First-principles data

With r2SCAN, we obtain for the (111) facet of MgSnF₄ in #2 (outermost layer SnF, subsurface F) an isotropic part of the surface stress tensor (positive for tension) of 0.5 N/m. Calculations on the (111) facet of VAs in #63 (outermost layer half a layer of V, subsurface As) with r2SCAN yield a sphere-integrated magnetisation of the outermost vanadium atoms of 0.43 Bohr magnetons. With r2SCAN, we obtain for Y₄C₇ in #14 a calculated band gap of 0.84 eV. With HSE06, we obtain for the (001) facet of Y₂CoF₈ in #12 (outermost layer half a layer of Co, subsurface F, from the bulk band edges) a CBM depth below vacuum of 3.04 eV.